{"formula": "TaCo", "sg": "Cmcm, orthorhombic", "xc": "OFR2", "formation energy [eV/atom]": -0.24}
{"formula": "Cd₂HgSeTe₂", "sg": "Imm2, orthorhombic", "xc": "GGA-PBEsol", "formation energy [eV/atom]": -0.24}
{"formula": "Cd₃Sn₃Se₄Te₂", "sg": "C2/m, monoclinic", "xc": "GGA-PBEsol", "formation energy [eV/atom]": -0.36}
{"formula": "Ta₄Sb₂AsP", "sg": "P-3m1, trigonal", "xc": "r²SCAN", "formation energy [eV/atom]": -0.19}
{"formula": "CuIn₄", "sg": "Im-3m, cubic", "xc": "PET-OMat-S (machine-learned potential)", "formation energy [eV/atom]": 0.09}
{"formula": "Mn2RuIn", "sg": "F-43m", "xc": "RPA@PBEsol", "remark": "doubtful: it includes the strain energy of another functional's geometry", "formation energy [eV/atom]": -0.02}
{"formula": "InSb₂Al₂P₅", "sg": "C222₁, orthorhombic", "xc": "GGA-PBEsol", "formation energy [eV/atom]": 0.03}
{"formula": "Hf3TiFe2", "sg": "Amm2", "xc": "PET-OMat-S (machine-learned potential)", "formation energy [eV/atom]": -0.15}
{"formula": "MgAgCl3", "sg": "R-3", "xc": "GGA-PBEsol", "formation energy [eV/atom]": -1.31}
{"formula": "C₁₆H₁₂Te₂", "sg": "P2₁, monoclinic", "xc": "rVV10", "formation energy [eV/atom]": 0.00}
{"formula": "Co₂CrS₄", "sg": "I-42m, tetragonal", "xc": "TM", "remark": "doubtful: it includes the strain energy of another functional's geometry", "formation energy [eV/atom]": -0.45}
{"formula": "Pb2CdSn2S5", "sg": "R-3m", "xc": "GGA-PBEsol", "formation energy [eV/atom]": -0.50}
{"formula": "BaSnAs", "sg": "P2₁/m, monoclinic", "xc": "LDA", "remark": "doubtful: it includes the strain energy of another functional's geometry", "formation energy [eV/atom]": -0.67}
{"formula": "Ca₂CdPt₄Ge₃", "sg": "P-4m2, tetragonal", "xc": "MS-B86bl", "formation energy [eV/atom]": -0.75}
{"formula": "Pb₄Sn₃Se₇", "sg": "R3m, rhombohedral", "xc": "vdW-DF-C09", "remark": "doubtful: it includes the strain energy of another functional's geometry", "formation energy [eV/atom]": -0.59}
{"formula": "Zr₅In₂Pb", "sg": "I4/mmm, tetragonal", "xc": "r²SCAN", "formation energy [eV/atom]": -0.34}
{"formula": "CdTiSi₂O₇", "sg": "C2, monoclinic", "xc": "HSE", "remark": "doubtful: it includes the strain energy of another functional's geometry", "formation energy [eV/atom]": -2.71}
{"formula": "BeFe2Si", "sg": "Fm-3m", "xc": "GGA-PBEsol", "formation energy [eV/atom]": -0.49}
{"formula": "Cs₃Cl₂Br", "sg": "P-3m1, trigonal", "xc": "GGA-PBEsol", "formation energy [eV/atom]": -1.97}
{"formula": "Ba₂Ca₂LiZn", "sg": "Amm2, orthorhombic", "xc": "vdW-DF2", "remark": "doubtful: it includes the strain energy of another functional's geometry", "formation energy [eV/atom]": -0.05}
{"formula": "Ti₅NbIr₆", "sg": "Immm, orthorhombic", "xc": "HSE", "remark": "doubtful: it includes the strain energy of another functional's geometry", "formation energy [eV/atom]": -1.02}
{"formula": "Tl3Bi3Te5Se", "sg": "Cm", "xc": "HSE", "formation energy [eV/atom]": -0.34}
{"formula": "Ti₄Ru₂NiAl₉", "sg": "P4mm, tetragonal", "xc": "HSE", "formation energy [eV/atom]": -0.48}
{"formula": "Al₄PAsSb₂", "sg": "I-42m, tetragonal", "xc": "r²SCAN", "formation energy [eV/atom]": -0.42}
{"formula": "CoGeO3", "sg": "Cmcm", "xc": "GGA-PBEsol", "remark": "not the ground state", "formation energy [eV/atom]": -1.17}
{"formula": "BaY₂Hg₄", "sg": "Immm, orthorhombic", "xc": "r²SCAN", "formation energy [eV/atom]": -0.56}
{"formula": "Ru2CoAl", "sg": "P4/mmm", "xc": "rSCAN", "remark": "doubtful: it includes the strain energy of another functional's geometry", "formation energy [eV/atom]": -0.25}
{"formula": "Y2TiMoCSi2", "sg": "Cm", "case": "Cm order with 33% unlike pairs", "xc": "MACE-MPA-0 (machine-learned potential)", "formation energy [eV/atom]": -0.63}
{"formula": "PbHg₂ZnTe₄", "sg": "R3m, rhombohedral", "xc": "HSE", "formation energy [eV/atom]": -0.32}
{"formula": "Au₂N₄TeSe", "sg": "P-1, triclinic", "case": "P-1-ordered, unlike-pair fraction 100%", "xc": "LDA", "remark": "doubtful: it includes the strain energy of another functional's geometry", "formation energy [eV/atom]": 0.02}
{"formula": "BaBi2", "sg": "Fd-3m", "xc": "GGA-PBEsol", "formation energy [eV/atom]": -0.62}
{"formula": "VMo2PtTe8", "sg": "P2/m", "xc": "optB88-vdW", "formation energy [eV/atom]": -0.11}